DFT results

Ga4Al2Te3S3 [Cm]; r²SCAN+rVV10; density: 4.34 g/cm³; energy above competing phases: 133 meV/atom; cohesive energy: 3.62 eV/atom
SrFeC [P21/c]; r2SCAN meta-GGA; density: 5.02 g/cm³; energy above competing phases: 197 meV/atom; cohesive energy: 4.59 eV/atom
Ag2MgGeTe4 [I-42m]; r²SCAN+rVV10; density: 5.43 g/cm³; energy above competing phases: 37 meV/atom; cohesive energy: 3.06 eV/atom
Zr(CO3)2 [C2/c]; r²SCAN+rVV10; density: 2.75 g/cm³; cohesive energy: 6.43 eV/atom
Y7Ge [#62]; r2SCAN meta-GGA; density: 4.56 g/cm³; energy above competing phases: 61 meV/atom; cohesive energy: 4.34 eV/atom; states at Fermi level: 0.75 per eV per atom
delta-Ni2Al3 [#164]; DFT (PBEsol); density: 4.88 g/cm³; states at Fermi level: 0.26 per eV per atom [experimental value: density 4.76 g/cm³ (hexagonal)]
NiTiO3 [#161]; r²SCAN+U; density: 5.08 g/cm³ [experimental value: NiTiO3 (hexagonal, R-3): density 5 g/cm³ (298 K)]
RhSb [P63/mmc], no spin; r²SCAN+rVV10; density: 9.84 g/cm³; cohesive energy: 4.83 eV/atom; states at Fermi level: 0.425 per eV per atom [experimental value: RhSb (Pnma): density 10.27 g/cm³ (X-ray)]